Computed values

We ran PBE0-D3(BJ)//ωB97X-D3(BJ) on the gas-phase reaction Ru(cyclo[CHCHCHCHN])(EtCp) + C6H5OH → Ru(OC6H5)(EtCp) + cyclo[CHCHCHCHNH] (second reactant: a molecular model of a phenolic hydroxyl; surface modeled: an oxidised carbon mask, or a resist) (remark: not checked against measurements; the saddle lies below the separated products) and found that its activation enthalpy at 298 K (from separated reactants, singlet path) is 84.9 kJ/mol.

We ran DFT (PBEsol) on an adsorbed Ru monomer on fully F-capped Si(111) (one F per topmost Si) (remark: the same calculation in r2SCAN+rVV10 missed its lab check on metal adatoms; it lies within the top layers, so is no ordinary adatom; an idealized termination) and found that its adsorption energy from the free atom (negative if bound) is -5.995 eV.

We ran r2SCAN+rVV10 on a top Y atom (originally bonded to 3 O and 3 F) carrying 1 CH3 (the surface has 1 F fewer) on fluorine-terminated bixbyite-type Y<sub>2</sub>O<sub>3</sub>(111) with a F surface density of 3.1 nm⁻² (surface area of 1.94 nm² per cell) and found that its Bader charge of the Y atom is 2.22 e, its total Bader charge of the ligands is -0.75 e, its outward displacement of the Y atom is 0.00 Å, its length of the Y atom's shortest bond to the surface is 2.18 Å and its number of the Y atom's remaining bonds to the surface is 5.

We ran scalar-relativistic r2SCAN on a single gas-phase pair of neutral Cl and Kr atoms (lowest-lying state found, taken as positive with the positive pole at Kr) and found that its dipole moment (1.8 Å apart) is 1.27 D, its dipole moment (2 Å apart) is 1.91 D, its dipole moment (2.2 Å apart) is 2.07 D, its dipole moment (2.4 Å apart) is 1.95 D, its dipole moment (2.6 Å apart) is 1.67 D and its dipole moment (2.8 Å apart) is 1.35 D.

When an O atom (bonded to 4 In; 3.09 Å from the defect) at an O vacancy (charge 0; the missing O was bonded to 3 In; nearest metals In at 1.7 Å, In at 2.0 Å, In at 2.6 Å, In at 3.8 Å and In at 3.8 Å) in amorphous In<sub>2</sub>O<sub>3</sub> is calculated with r2SCAN meta-GGA (remark: such values missed their lab check; a learned potential made the glass; it may ionize in a larger cell), the quadrupole coupling C_Q of ¹⁷O is 2.44 MHz and the field-gradient asymmetry η is 0.45.

When SiBr<sub>3</sub>CH<sub>3</sub>* → SiBr<sub>2</sub>CH<sub>3</sub>* + Br* on the Si-terminated tetragonal MoSi<sub>2</sub>(112) surface is calculated with RPBE//rev-vdW-DF2 (remark: the reactant is unbound in this method, so this means little), the activation barrier from the adsorbed reactant is 0.86 eV.

We ran HSE06 hybrid DFT on C on O's site in ferroelectric LiNbO3 (space group R3c) and found that its distance from the C atom to its nearest neighbour, O (charge +4) is 1.28 Å, its displacement of the C atom from the lattice site (charge +4) is 1.65 Å, its distance from the C atom to its nearest neighbour, Nb (charge -2) is 1.87 Å and its displacement of the C atom from the lattice site (charge -2) is 0.09 Å.

When a freestanding HfO<sub>2</sub> membrane with (100) faces and 5 cation layers, derived from the monoclinic P21/c polymorph (uncovered surfaces) is calculated with one-shot HSE06 on r2SCAN+rVV10 orbitals and geometries (remark: not checked against measurements), the surface energy (mean of both faces) is 2.04 J/m² and the energy relative to the bulk monoclinic (P21/c) phase is 693.6 meV per cation.

We ran transition-state theory on HSE06-D3(BJ)//r2SCAN+rVV10 on the reaction SiH3* → SiH* + H2(g) (elimination from an adsorbed fragment; the group's H leaves with one of its own H atoms) at the two atoms of one dimer (Ge-SiH3 and Ge-H) on otherwise hydrogen-terminated Ge(001) 2x1 surface (A = 2.56 nm² per surface cell) (remark: not checked against measurements) and found that its log10 of the rate constant of crossing the barrier in s⁻¹ (300 °C) is -5.1, its log10 of the rate constant of crossing the barrier in s⁻¹ (400 °C) is -2.4 and its log10 of the rate constant of crossing the barrier in s⁻¹ (500 °C) is -0.3.

We ran ωB97M-V//ωB97X-D3(BJ) on the gas-phase ion-pair formation e⁻ + GaMe(OMe) → Ga(OMe)⁺ + CH3⁻ + e⁻ (remark: not checked against measurements) and found that its thermochemical threshold energy at 0 K is 9.71 eV.

When a single gas-phase pair of neutral Mo and Pt atoms (head-on approach along the lowest potential curve found, at the stated c.m. energy) is calculated with scalar-relativistic MP2 (remark: not checked against measurements; lacks spin-orbit coupling, which matters here), the distance of closest approach (at 30 eV) is 1.407 Å and the distance of closest approach (at 100 eV) is 1.178 Å.

When the H<sub>3</sub>PO<sub>4</sub>-induced splitting of the Si–N bond in a water-solvated silicon nitride cluster (Si(NHSiH<sub>3</sub>)<sub>2</sub>F-NHSiH<sub>3</sub>) (explicit solvation by 3 further H2O, 1 mol dm⁻³ etchant, by an associative mechanism) is calculated with ωB97M-V/C-PCM//B3LYP-D4 (remark: this method missed its lab check), the Gibbs energy of the reactant complex relative to the separated reactants (25 °C) is 33.3 kJ/mol, the Gibbs energy of the first transition state relative to the separated reactants (Si-O forms, 25 °C) is 42.8 kJ/mol, the Gibbs energy of the first intermediate relative to the separated reactants (adduct, 25 °C) is 37.7 kJ/mol, the Gibbs energy of the second transition state relative to the separated reactants (H transfer, 25 °C) is 47.1 kJ/mol, the Gibbs energy of the second intermediate relative to the separated reactants (adduct, 25 °C) is 9.9 kJ/mol and the Gibbs energy of the third intermediate relative to the separated reactants (adduct, 25 °C) is 6.8 kJ/mol.

When HCOOH(ad) → HCOO(ad) + H(ad) on EtCp/Ru(0001) (EtCp precoverage 1.9 × 10¹⁴ cm⁻²) (in-plane cell area 1.59 nm²) is calculated with rev-vdW-DF2, the O-H distance in the transition state (breaking bond) is 1.33 Å, the magnitude of the transition state's imaginary frequency (rigid slab) is 1046 cm-1, the net Bader charge on the adsorbate in the transition state is -0.42 e and the zero-point correction to the forward barrier is -0.16 eV.

When the N-for-O substitution in amorphous In-Zn oxide with 1 In to every 5 Zn is calculated with HSE06 hybrid DFT (remark: a learned potential made the glass; not checked against measurements, and a related check on crystals missed), the standard deviation over sites of the transition level (+1/-1) is 0.20 eV and the standard deviation over sites of the transition level above valence band (+1/-1) is 0.22 eV.

We ran optB88-vdW//rev-vdW-DF2 on the reaction CCCC* → CCC* + C* on Ru/Si-terminated CsCl-type RuSi(110) (remark: not checked against measurements; the surface itself rearranges) and found that its reaction energy (each species adsorbed separately) is 0.27 eV.

We ran HSE06 ΔSCF on r2SCAN+rVV10 geometries on a surface Al atom (bonded to 4 O, and to Cl of the adsorbate; 1.5 Å below the adsorbate-free surface's top heavy atom) beside reacted HCl (split into Cl (on Al) and H (on O)) on amorphous Al<sub>2</sub>O<sub>3</sub> with a surface OH density of 7.2 nm⁻² (at a coverage of 0.90/nm²) (remark: its lab check passed, but had no case like this; one small patch, and a learned potential made the glass; the surface is metastable, as it has a lower form; other products may be lower) and found that its core-level Al 2p3/2 binding-energy shift (relative to the substrate's own line) is 0.75 eV.